Calculated properties

reconstructed F-terminated a-Al2O3 surface, one impact of a neutral 15 eV Ar atom, incident along the normal, on a line that passes 1.32 Å from F 0.7 Å above the top and 1.45 Å from Al 0.5 Å below the top, slab at 0 K
functional: r2SCAN molecular dynamics
remark: not checked against measurements; one trajectory, not a mean; a learned potential made the glass
final kinetic energy of the scattered Ar atom: 2.59 eV
percentage of initial kinetic energy retained by the reflected argon: 17.2 %
angle between the outgoing direction of the reflected Ar and the surface normal: 42 °
angle between the incident and final velocities of the scattered Ar: 138 °

Si(100)-(2×1), with one F on each dimer atom, one impact of a neutral 15 eV Ar atom, incident along the normal, aimed at a point 0.1 Å from the middle of the widest gap between the top atoms, on a line that passes 1.89 Å from Si 1.2 Å below the top and 0.15 Å from Si 2.5 Å below the top, slab at 0 K
functional: r2SCAN molecular dynamics
remark: not checked against measurements; one trajectory, not a mean
final kinetic energy of the scattered Ar atom: 0.86 eV
percentage of initial kinetic energy retained by the reflected argon: 5.7 %
angle between the outgoing direction of the reflected Ar and the surface normal: 4 °
angle between the incident and final velocities of the scattered Ar: 176 °